First-principles data

Compound  System  Theory  Remark  ETS − E_gas for permeation (TS: highest point of the easiest path through the glass, gas: free-gas reference state) [eV]  Diffusion barrier (highest point on the lowest-barrier path through the glass, relative to the lowest-energy site) [eV]
non-crystalline GeSe₂  one He atom, at the migration bottleneck of one glass model, centred 2.46 Å from the nearest atom before gas insertion, tightest contact 2.82 Å from guest He to host Se  r²SCAN on r²SCAN+rVV10 geometries  not checked against measurements; a learned potential made the glass  0.27  0.27
amorphous SiO2 of low density  one NO molecule, at one cell's bottleneck, centred 3.23 Å from the nearest atom of the undisturbed glass, closest contact N to O 3.22 Å  PBE0-D3(BJ) on r²SCAN+rVV10 geometries  not checked against measurements; the glass is a bond-switching model; the search can miss sites where the gas takes an electron or reacts; the top is approximate, as no saddle converged  -0.19  0.07
non-crystalline MgAl₂O₄  one H2 molecule, at one cell's bottleneck, in a ring of 4 Al, 1 Mg and 5 O atoms, centred 1.55 Å from the nearest atom of the undisturbed glass, closest contact H to O 1.89 Å  PBE0-D3(BJ) on r²SCAN+rVV10 geometries  not checked against measurements; a learned potential made the glass  1.73  1.81